Computed values

compound	symmetry	functional	elastic constant C13 [GPa]	elastic constant C33 [GPa]	elastic constant C44 [GPa]	Poisson's ratio (Hill average)	Vickers hardness (empirical estimate) [GPa]	longitudinal speed of sound in a polycrystal [km/s]
Al₆SbAs₅	R3	DFT (r2SCAN)	32.63	153.3	33.66	0.258	6.256	5.771